{"compound": "AlLaO3(100) surface", "space_group": "I4/mcm, tetragonal", "system": "10.8 Å film", "method": "DFT-PBE", "surface energy [J/m^2]": 1.2}
{"compound": "YAlN2", "space_group": "R-3m", "system": "(11-20) surface, 8.0 Å film", "method": "PET-MAD-S 1.6+D3(BJ) (machine-learned potential)", "surface energy [J/m^2]": 2.4}